{"formula": "ClV (q = +1) with three back-site Sn atoms in zinc-blende SiC under applied strain components of −1.4%, +0.6% and −1%", "xc": "PBE (216 sites)", "zero-field splitting parameter D [MHz]": 875.8, "transverse ZFS E [MHz]": 25.4, "Fermi contact hyperfine coupling a of ¹³C at C1 [MHz]": 57.5, "b(¹³C) at C1 [MHz]": 20.4}